First-principles data

crystal & case & functional & remark & result \\
\hline
monoclinic HfO$_2$ & complex of a lanthanum substitutional on hafnium and a tungsten substitutional on hafnium, charge -2, spin 3/2, about C1 symmetry, nucleus: O with 1 Hf at 2.02 Å, 1 W at 2.03 Å and 1 La at 2.24 Å, 2.03 Å from the atom with the most spin & PBEsol on HSE06 geometries & - & Fermi contact hyperfine coupling a$_{iso}$ of ¹⁷O 1.92 MHz; ¹⁷O dipolar hyperfine coupling T (A∥ = a$_{iso}$ + 2T) 1.75 MHz; C$_Q$(¹⁷O) -2.66 MHz; spin density integrated over the atom's Voronoi cell 0.114 electrons \\
α-cristobalite SiO2(101) with 4.9 single silanols per nm² & reaction O-Mn(EtCp)* + H2S → O-Mn(SH)* + EtCpH (co-reactant's ligand exchange; following O-H* + Mn(EtCp)2 → O-Mn(EtCp)* + EtCpH; the grafted Mn is bonded to one O and one OH of the surface), 1.63 nm² cell & transition-state theory on rev-vdW-DF2//r²SCAN+rVV10 & r2SCAN+rVV10 missed its lab check on barriers; the products lie above the transition state & log10 of the rate coefficient in s⁻¹ for crossing the barrier out of the adsorbed state at 300 °C 8.4; log10 of the rate coefficient in s⁻¹ for crossing the barrier out of the adsorbed state at 400 °C 8.9 \\